DFT results

1. amorphous In-Zn oxide (In:Zn = 1:3), Zn atom (bonded to 4 O; 3.15 Å from the defect) at two interstitial H from a split H2 (charge 0; as one H on metal and a hydroxyl; the metals nearest to either H are Zn at 1.6 Å, Zn at 1.7 Å, Zn at 2.5 Å, Zn at 2.5 Å and In at 2.7 Å): HSE06 on r2SCAN geometries (remark: such values missed their lab check; a learned potential made the glass; includes a lasting rearrangement of the glass) quadrupole coupling C_Q of ⁶⁷Zn -12.8 MHz
2. a-In-Zn-O (cation ratio In:Zn = 1:2), Zn atom (bonded to 4 O; to 5 O without the defect; 2.35 Å from the defect) at an O vacancy (charge +2; the missing O was bonded to 4 Zn; nearest metals Zn at 2.0 Å, Zn at 2.4 Å, Zn at 2.8 Å, Zn at 2.8 Å and Zn at 3.1 Å): HSE06 on r2SCAN geometries (remark: such values missed their lab check; a learned potential made the glass; includes a lasting rearrangement of the glass) quadrupole coupling C_Q of ⁶⁷Zn 15.1 MHz
3. a-Ga-Zn-O (cation ratio Ga:Zn = 1:2), Zn atom (neighbours O at 1.94, 1.98 and 2.02 Å; H at 1.60 Å; nearest metal Zn at 2.65 Å; 1.6 Å from the defect) at an O vacancy holding one H (charge -1; as H on metal; the missing O was bonded to 1 Ga and 2 Zn; nearest metals Zn at 1.3 Å, Zn at 2.0 Å, Ga at 2.7 Å, Ga at 3.2 Å and Ga at 3.4 Å): DFT-r2SCAN (remark: such values missed their lab check; a learned potential made the glass; metals trap two of the electrons, and in HSE06 such forms are almost never as stable as charge +1) quadrupole coupling C_Q of ⁶⁷Zn 18.9 MHz, field-gradient asymmetry η 0.73
4. amorphous mixed oxide of indium, gallium and zinc in the atomic proportions 1:1:4, Zn atom (bonded to 4 O; 3.67 Å from the defect) at an O vacancy (charge 0; the missing O was bonded to 1 In and 3 Zn; nearest metals Zn at 1.5 Å, Zn at 1.6 Å, Zn at 1.6 Å, In at 2.4 Å and Zn at 3.6 Å): DFT-r2SCAN (remark: such values missed their lab check; a learned potential made the glass) quadrupole coupling C_Q of ⁶⁷Zn 14.7 MHz, field-gradient asymmetry η 0.73
5. amorphous mixed oxide of indium, gallium and zinc in the atomic proportions 2:1:3, Zn atom (bonded to 4 O at 1.93 to 2.08 Å), defect-free quenched configuration #7: DFT-r2SCAN (remark: such values missed their lab check; a learned potential made the glass) quadrupole coupling C_Q of ⁶⁷Zn 25.0 MHz, field-gradient asymmetry η 0.43
6. amorphous In-Ga-Zn oxide (In:Ga:Zn = 1:2:1), Zn atom (bonded to 4 O at 1.91 to 2.07 Å), defect-free, quenched sample 8: HSE06 on r2SCAN geometries (remark: such values missed their lab check; a learned potential made the glass) quadrupole coupling C_Q of ⁶⁷Zn 25.0 MHz
7. amorphous In-Zn oxide (In:Zn = 2:1), Zn atom (bonded to 4 O; 3.65 Å from the defect) (the lower in coupling of 2 such) at an O vacancy (charge +2; the missing O was bonded to 1 In and 3 Zn; nearest metals Zn at 1.9 Å, Zn at 2.3 Å, Zn at 2.4 Å, In at 2.5 Å and In at 3.3 Å): LAK on r2SCAN geometries (remark: such values missed their lab check; a learned potential made the glass; the sign means little, as η is near 1) quadrupole coupling C_Q of ⁶⁷Zn 14.5 MHz
8. a-Ga-Zn-O (cation ratio Ga:Zn = 1:1), Zn atom (bonded to 5 O; to 4 O without the defect; 2.84 Å from the defect) at interstitial H (charge -1; as a hydroxyl; nearest metals Ga at 2.5 Å, Zn at 2.6 Å, Zn at 2.8 Å, Zn at 2.8 Å and Ga at 3.1 Å): DFT-r2SCAN (remark: such values missed their lab check; a learned potential made the glass; metals trap two of the electrons; includes a lasting rearrangement of the glass; the sign means little, as η is near 1) quadrupole coupling C_Q of ⁶⁷Zn 22.4 MHz, field-gradient asymmetry η 0.92
9. amorphous mixed oxide of indium, gallium and zinc in the atomic proportions 3:1:1, Zn atom (with a share of the trapped electrons; neighbours O at 1.95 and 2.04 Å; H at 1.68 Å; nearest metal In at 2.57 Å; 1.68 Å from the defect) at an O vacancy holding one H (charge -1; as H on metal; the missing O was bonded to 2 In and 2 Zn; nearest metals Zn at 1.7 Å, Zn at 1.9 Å, In at 2.4 Å, Zn at 2.5 Å and Ga at 3.2 Å): LAK on r2SCAN geometries (remark: such values missed their lab check; a learned potential made the glass; it may ionize in a larger cell; metals trap two of the electrons, and in HSE06 such forms are almost never as stable as charge +1; includes a lasting rearrangement of the glass) quadrupole coupling C_Q of ⁶⁷Zn -14.4 MHz, field-gradient asymmetry η 0.35
10. amorphous mixed oxide of indium, gallium and zinc in the atomic proportions 5:1:3, Zn atom (bonded to 4 O; 3.93 Å from the defect) at an O vacancy (charge 0; the missing O was bonded to 1 In, 1 Ga and 1 Zn; nearest metals Ga at 1.4 Å, Zn at 1.6 Å, In at 2.1 Å, Zn at 3.3 Å and Zn at 3.4 Å): LAK on r2SCAN geometries (remark: such values missed their lab check; a learned potential made the glass) quadrupole coupling C_Q of ⁶⁷Zn -22.5 MHz
11. amorphous In-Zn oxide (In:Zn = 1:5), Zn atom (bonded to 4 O; 3.59 Å from the defect) at interstitial H (charge -1; as a hydroxyl; nearest metals Zn at 2.5 Å, Zn at 2.5 Å, Zn at 2.5 Å, Zn at 2.6 Å and Zn at 3.1 Å): LAK on r2SCAN geometries (remark: such values missed their lab check; a learned potential made the glass; it may ionize in a larger cell; metals trap two of the electrons, and in HSE06 such forms are almost never as stable as charge +1) quadrupole coupling C_Q of ⁶⁷Zn -17.0 MHz
12. a-Ga-Zn-O (cation ratio Ga:Zn = 1:5), Zn atom (bonded to 4 O; 3.57 Å from the defect) at interstitial H (charge +1; as a hydroxyl; nearest metals Zn at 2.3 Å, Zn at 2.5 Å, Zn at 2.5 Å, Zn at 2.6 Å and Zn at 2.7 Å): DFT-r2SCAN (remark: such values missed their lab check; a learned potential made the glass) quadrupole coupling C_Q of ⁶⁷Zn 15.4 MHz, field-gradient asymmetry η 0.43
13. a-In-Zn-O (cation ratio In:Zn = 1:1), Zn atom (bonded to 4 O; 3.70 Å from the defect) at interstitial H (charge -1; as a hydroxyl; nearest metals Zn at 2.6 Å, Zn at 2.6 Å, In at 2.7 Å, In at 2.7 Å and Zn at 3.0 Å): DFT-r2SCAN (remark: such values missed their lab check; a learned potential made the glass; it may ionize in a larger cell; metals trap two of the electrons, and in HSE06 such forms are almost never as stable as charge +1; includes a lasting rearrangement of the glass) quadrupole coupling C_Q of ⁶⁷Zn 27.2 MHz, field-gradient asymmetry η 0.51
14. amorphous mixed oxide of indium, gallium and zinc in the atomic proportions 5:1:6, Zn atom (bonded to 4 O; to 3 O without the defect; 2.46 Å from the defect) at interstitial H (charge -1; as a hydroxyl; nearest metals Zn at 2.3 Å, Zn at 2.4 Å, Zn at 2.5 Å, In at 2.9 Å and Zn at 2.9 Å): LAK on r2SCAN geometries (remark: such values missed their lab check; a learned potential made the glass; it may ionize in a larger cell; metals trap two of the electrons, and in HSE06 such forms are almost never as stable as charge +1; includes a lasting rearrangement of the glass) quadrupole coupling C_Q of ⁶⁷Zn 33.1 MHz
15. amorphous mixed oxide of indium, gallium and zinc in the atomic proportions 2:3:1, Zn atom (bonded to 4 O; 2.84 Å from the defect) at interstitial H (charge -1; as a hydroxyl; nearest metals Ga at 2.4 Å, Ga at 2.8 Å, Zn at 2.8 Å, In at 2.9 Å and In at 3.1 Å): HSE06 on r2SCAN geometries (remark: such values missed their lab check; a learned potential made the glass; it may ionize in a larger cell; metals trap two of the electrons, and in HSE06 such forms are almost never as stable as charge +1; includes a lasting rearrangement of the glass) quadrupole coupling C_Q of ⁶⁷Zn 18.2 MHz
16. amorphous mixed oxide of indium, gallium and zinc in the atomic proportions 1:3:6, Zn atom (bonded to 4 O; 3.95 Å from the defect) at interstitial H (charge -1; as a hydroxyl; nearest metals Zn at 2.6 Å, Zn at 2.6 Å, Zn at 2.6 Å, Ga at 2.6 Å and Zn at 2.8 Å): LAK on r2SCAN geometries (remark: such values missed their lab check; a learned potential made the glass; it may ionize in a larger cell; metals trap two of the electrons, and in HSE06 such forms are almost never as stable as charge +1; includes a lasting rearrangement of the glass) quadrupole coupling C_Q of ⁶⁷Zn -25.8 MHz